Sr2(O2)F2 in #12 by derived from HSE06, and from the study of doping limits (r2SCAN, against HSE06's band edges) → Fermi energy range ΔEF between the two doping limits 1.54 eV
Sr2Ca2As2O in #139 by derived from HSE06, and from the study of doping limits (r2SCAN+rVV10, against HSE06's band edges) → Fermi energy range ΔEF between the two doping limits 3.09 eV
CuAlSeS in #24 by derived from HSE06, and from the study of doping limits (r2SCAN, against HSE06's band edges) → Fermi energy range ΔEF between the two doping limits 1.55 eV
Sr3Ga2N4 in #15 by derived from HSE06, and from the study of doping limits (r2SCAN, against HSE06's band edges) → Fermi energy range ΔEF between the two doping limits 1.63 eV
Ag2ZnSiO4 in Pc by derived from HSE06, and from the study of doping limits (r2SCAN+rVV10, against HSE06's band edges) → Fermi energy range ΔEF between the two doping limits 1.36 eV
BaZn2O3 in #71 by derived from HSE06, and from the study of doping limits (r2SCAN, against HSE06's band edges) → Fermi energy range ΔEF between the two doping limits 2.21 eV
pyrochlore Lu2Sn2O7 by derived from HSE06, and from the study of doping limits (r2SCAN, against HSE06's band edges) → Fermi energy range ΔEF between the two doping limits 2.87 eV
HgZn2Se3 in #9 by derived from HSE06, and from the study of doping limits (r2SCAN+rVV10, against HSE06's band edges) → Fermi energy range ΔEF between the two doping limits 1.83 eV
In4Sn3O12 in #2 by derived from HSE06, and from the study of doping limits (r2SCAN, against HSE06's band edges) → Fermi energy range ΔEF between the two doping limits 1.32 eV
Li4Sc2O5 in #160 by derived from HSE06, and from the study of doping limits (r2SCAN, against HSE06's band edges) → Fermi energy range ΔEF between the two doping limits 1.81 eV
Cu2HgSiTe3S in #8 by derived from HSE06, and from the study of doping limits (r2SCAN+rVV10, against HSE06's band edges) → Fermi energy range ΔEF between the two doping limits 0.66 eV
pyrochlore Sc2Si2O7 in Fd-3m by derived from HSE06, and from the study of doping limits (r2SCAN, against HSE06's band edges) → Fermi energy range ΔEF between the two doping limits 3.42 eV
LiCu3TiTe4 in #215 by derived from HSE06, and from the study of doping limits (r2SCAN+rVV10, against HSE06's band edges) → Fermi energy range ΔEF between the two doping limits 0.51 eV
RhPSe in #198 by derived from HSE06, and from the study of doping limits (r2SCAN, against HSE06's band edges) → Fermi energy range ΔEF between the two doping limits 1.55 eV
PtAsP in #198 by derived from HSE06, and from the study of doping limits (r2SCAN, against HSE06's band edges) → Fermi energy range ΔEF between the two doping limits 3.10 eV
Cd2ZnSe3 in Imm2 by derived from HSE06, and from the study of doping limits (r2SCAN+rVV10, against HSE06's band edges) → Fermi energy range ΔEF between the two doping limits 2.62 eV